Calculated properties

Pd₃Se₂ (space group R32, #155) by HSEsol (remark: without LO-TO splitting) → highest-frequency Γ mode without LO–TO splitting 232 1/cm
inverse perovskite Ba₃PbO by PBEsol (remark: without LO-TO splitting) → highest-frequency Γ mode without LO–TO splitting 160 1/cm
CsPdBr₃ (space group C2/m, #12) by r2SCAN+D3(BJ)-ATM (remark: without LO-TO splitting) → highest-frequency Γ mode without LO–TO splitting 260 1/cm
beta1-Cu₃Al (space group Fm3̄m, #225), -1.5% axial strain in the [111] direction by r2SCAN (remark: without LO-TO splitting) → highest-frequency Γ mode without LO–TO splitting 321 1/cm
VIr2Ni2 (space group C2/m) by PET-OMat-S (machine-learned potential) (remark: without LO-TO splitting) → highest-frequency Γ mode without LO–TO splitting 226 1/cm
GaSc₂Al₃N₆ (space group P3m1, #156) by PBEsol (remark: without LO-TO splitting) → highest-frequency Γ mode without LO–TO splitting 758 1/cm
Cu₂SnS₃ (space group Cc, #9) by r2SCAN (remark: without LO-TO splitting) → highest-frequency Γ mode without LO–TO splitting 355 1/cm
Sn₅S₂Se₂Te (space group R3m, #160) by r2SCAN (remark: without LO-TO splitting) → highest-frequency Γ mode without LO–TO splitting 218 1/cm
HfYB4 (space group Pmmm) by HSE06 (remark: without LO-TO splitting) → highest-frequency Γ mode without LO–TO splitting 828 1/cm
CaZn₂GaAl (space group Imm2, #44) by MACE-MPA-0 (machine-learned potential) (remark: without LO-TO splitting) → highest-frequency Γ mode without LO–TO splitting 226 1/cm
Nb2Pd (space group I4/mcm), -2.4% biaxial strain in the (001) plane, other dimensions held by HSE06 (remark: without LO-TO splitting) → highest-frequency Γ mode without LO–TO splitting 323 1/cm
Ti₅VNiPd (space group Pmm2, #25) by r2SCAN (remark: without LO-TO splitting) → highest-frequency Γ mode without LO–TO splitting 319 1/cm